Calculated properties

[r²SCAN on r²SCAN+rVV10 geometries] bare non-crystalline InGaZnO4, surface Zn atom (bonded to H and 3 O; 1.1 Å below the adsorbate-free surface's top heavy atom) beside intact adsorbed SiH2I2, adsorbed at a surface density of 0.86 × 10¹⁴ per cm² (remark: one small patch, and a learned potential made the glass; at best metastable, as a reacted form is lower): Zn Bader charge (ground state) = 1.22 e, Bader charge on core-ionised Zn, counting the hole's positive charge = 1.77 e
[r²SCAN on r²SCAN+rVV10 geometries] hydroxyl-covered wurtzite-type ZnO(0001) bearing 5.6 bridge-bonded OH groups per square nanometer, surface Zn atom (bonded to 3 O, and to Cl of the adsorbate; 1.3 Å below the adsorbate-free surface's top heavy atom) beside reacted SiCl4 (split into Cl3Si (on O) and Cl (on Zn)), adsorbed at a surface density of 0.92 × 10¹⁴ per cm² (remark: the slab has an unscreened polarization field; other products may be lower): Zn Bader charge (ground state) = 1.24 e, Bader charge on core-ionised Zn, counting the hole's positive charge = 1.82 e